First-principles data

1. tetragonal Co2AlSiGe2 (space group #115): DFT (LDA) (remark: doubtful: it includes the strain energy of another functional's geometry) energy of mixing from CoSiGe and CoAlGe in the P4/nmm structure -7.217 meV/atom